DFT results

[HISS] RhPdZnGa (space group P4mm), neutral Rh-on-Pd antisite, 32-atom cell: DOS near E_F (about ±0.4 eV) = 0.203 states/eV per atom
[r2SCAN] BaMgAg2In (space group I-4m2): DOS near E_F (about ±0.4 eV) = 0.551 states/eV per atom